{"formula": "ZnSnO3", "sg": "Pnma", "xc": "rigid-ion Morse (force field)", "mean atomic volume [Å^3/atom]": 11}
{"formula": "NbSe2Br2", "sg": "C2/m", "case": "+2.4% biaxial strain in the (001) plane", "xc": "r2SCAN+D3(BJ)-ATM", "remark": "doubtful", "mean clamped-ion dielectric constant": 6.483, "static refractive index n(0) averaged over directions": 2.546}